First-principles data

At the r2SCAN shifted to the HSE06 gap level, YbNbO4 [C2/c] shows a refractive index along the b axis at 589 nm of 1.99, a refractive index at 589 nm in a direction 54° from the a axis of 2.01 and a refractive index (589 nm, 12° from c) of 2.07.